Calculations on Zr-site vanadium in zircon-type ZrSiO4 with DFT (r2SCAN) yield a distance from the V atom to its nearest neighbour, O (charge -1) of 2.03 Å, a displacement of the V atom from the lattice site (charge -1) of 0.19 Å, a distance from the V atom to its nearest neighbour, O (charge -2) of 2.12 Å and a displacement of the V atom from the lattice site (charge -2) of 0.31 Å.